Cl-covered Ir(111) at a coverage of 5.2 Cl atoms/nm², starting from the clean surface, cell area 0.76 nm² by RPBE//r2SCAN+rVV10 (remark: r2SCAN+rVV10 missed its lab check on level shifts) => work function (WF) 4.67 eV, work function change relative to the unmodified surface -0.69 eV
initially bare Cu(110), after adsorbing 22.3 H per nm², 0.72 nm² cell by r2SCAN+rVV10 (remark: this method missed its lab check on level shifts) => work function (WF) 5.78 eV, work function change relative to the unmodified surface 1.24 eV
MoP (No. 187), unsupported nanowire of diameter 1.58 nm with its axis along [2-1-10], made, wire stoichiometry Mo22P22, 44 atoms in the 1D unit cell by PBEsol on rescaled r2SCAN geometries (remark: this method missed its lab check on elements' work functions) => WF 4.55 eV
BH/Ru(10-11), A = 0.93 nm² by rev-vdW-DF2 (remark: lies above a mixture of thinner and denser layers in rev-vdW-DF2) => Φ at 19.4 adsorbates per nm² 4.61 eV, q_Bader per adsorbate (average, 19.4 nm⁻²) 0.02 e
Mo (Im-3m), free-standing 0.73 nm thick (111) film, 8 atomic layers, with 5.8 N atoms/nm² adsorbed in an ordered layer on the top face by RPBE on rescaled r2SCAN geometries (remark: this method missed its lab check on elements' work functions) => average work function of the top and bottom surfaces 3.87 eV
Br-covered Al(111) at a coverage of 1.2 Br atoms/nm², starting from the clean surface, cell area 0.83 nm² by rev-vdW-DF2//r2SCAN+rVV10 (remark: r2SCAN+rVV10 missed its lab check on level shifts) => work function (WF) 4.85 eV, work function change relative to the unmodified surface 0.61 eV
CH3 adlayer on the Mo/Si-terminated (110) surface of tetragonal MoSi2, A = 1.25 nm² by rev-vdW-DF2 (remark: lies above a mixture of thinner and denser layers in rev-vdW-DF2) => Φ at 3.2 adsorbates per nm² 4.96 eV, q_Bader per adsorbate (average, 3.2 nm⁻²) -0.38 e
F/TiN(100) with 22.4 F atoms nm⁻² adsorbed on the originally clean surface, cell area 0.71 nm² by RPBE//r2SCAN+rVV10 (remark: a rebuilt layer, which a real surface needn't reach; the slab may be too thin) => work function (WF) 7.27 eV, work function change relative to the unmodified surface 4.64 eV
layer of surface-bound NO on (010)-oriented NiSi with nickel–silicon termination (unit cell with b < a < c), A = 1.16 nm² by rev-vdW-DF2 (remark: the surface itself rearranges) => Φ at 8.7 adsorbates per nm² 5.46 eV, q_Bader per adsorbate (average, 8.7 nm⁻²) -1.08 e, Φ at 10.4 adsorbates per nm² 5.72 eV, q_Bader per adsorbate (average, 10.4 nm⁻²) -1.03 e
an adlayer of CH on W(110), 1.14 nm² cell by rev-vdW-DF2 (remark: at best metastable in rev-vdW-DF2; lies above a mixture of thinner and denser layers in rev-vdW-DF2) => Φ at 11.4 adsorbates per nm² 4.29 eV, q_Bader per adsorbate (average, 11.4 nm⁻²) -0.88 e
NiAl (Pm-3m), free-standing 1.07 nm thick (111) film, 13 atomic layers, both faces Al-terminated, with 7.1 O atoms/nm² adsorbed in an ordered layer on the top face by RPBE on rescaled r2SCAN geometries (remark: this method missed its lab check on elements' work functions) => average work function of the top and bottom surfaces 4.02 eV